First-principles data

LuReB4 (space group Cmmm) | PBEsol | mass per unit volume: 11.36 g/cc | DOS at the Fermi level: 0.31 per eV per atom
layered hexagonal MgMoN2 | r2SCAN | formation enthalpy: -1.04 eV per atom